DFT results

[r2SCAN on r2SCAN+rVV10 geometries] Ir(111) surface with a 1/4 ML (2×2) oxygen overlayer in fcc hollow sites, surface Ir atom (bonded to O and 9 Ir, and to Hf of the adsorbate; 1.3 Å below the adsorbate-free surface's top heavy atom) beside intact adsorbed Hf(NMe2)4, coverage 0.98 per nm²: ground-state Bader charge of Ir = -0.04 e, atoms-in-molecules (AIM) charge on Ir with the core vacancy present and its charge counted = -0.18 e